Computed values

SrCa4MgSe6 in C2/m by DFT-HSE06 -> mean Se-site bond distance (CN = 6) 2.965 angstrom
Co2AsO6 in P-31m by DFT-r2SCAN -> formation energy -1.15 eV per atom